DFT results

LiF (100), ligand transfer F* + Zn(acac)2 → acac* + ZnF(acac), which hands acac to a top Li atom (originally bonded to 5 F), periodic surface cell, 1.18 nm² in area by r²SCAN+rVV10 (remark: the ligand ends on another atom) -> O···Li distance in the product between the atoms meant to bond 3.24 Å